First-principles data

PET-OMat-S (machine-learned potential) gives Ge2 Ir3 Ni3 Si2 (space group Cm, monoclinic) an atomic volume of 14.3 Å³ per atom.
MACE-MPA-0 (machine-learned potential) predicts that Co4 Ge1 Mo2 Pt1 Si4 (space group I4mm, tetragonal) has a Hill shear modulus of 64.32 GPa, a VRH Young's modulus of 177.4 GPa, a C11 of 315.6 GPa, a C12 of 192.6 GPa, a C13 of 217.9 GPa and a C33 of 308.0 GPa.
vdW-DF2 predicts that NaCdI3 (space group R-3) (+2% biaxial strain in the (0001) plane, other dimensions held) has a CBM effective mass of 0.25 m0.
PBEsol predicts that Au1 Cu1 O2 (space group R3̄m, rhombohedral) (on the lattice of YCuO2) has a C44 of -17.72 GPa.